r²SCAN predicts that an O atom (bonded to 1 In, 2 Ga and 1 Zn at 1.85 to 2.28 Å) in amorphous InGaZnO4 of low density (5.53 g/cm³) (defect-free, quenched sample 3) (remark: such values missed their lab check; a learned potential made the glass) has an oxygen-17 quadrupolar coupling C_Q of -2.18 MHz and an EFG asymmetry parameter η of 0.66.